Computed values

PBEsol gives ordered MnGaAl0.5In0.5 [Amm2] a mean In–neighbor distance (10 nearest neighbors) of 2.813 Å.